compound, space group, theory, computed energy gap [eV]
GeSiO4, C2221, HSE03, 6.17